Mg2RhAl3 in P63/mmc
functional: LAK
density of states within about 0.4 eV of the Fermi level: 0.375 states/eV per atom

CoAsS in Pmn21, O substituting for S, 1 in 8
functional: HISS
density of states within about 0.4 eV of the Fermi level: 0.001 states/eV per atom

Ti5V3C2N2 in Cm
functional: r2SCAN+D3(BJ)
density of states within about 0.4 eV of the Fermi level: 0.533 states/eV per atom

MnNi2Zn intermetallic in Fm-3m, No. 225, neutral Ni-on-Mn antisite (Ni_Mn), 32-atom host supercell
functional: GGA-PBEsol
density of states within about 0.4 eV of the Fermi level: 0.638 states/eV per atom
spin polarisation near the Fermi level: -21.37 %
net spin moment of the cell: 30.81 μB
largest spin moment on one atom: 3.282 μB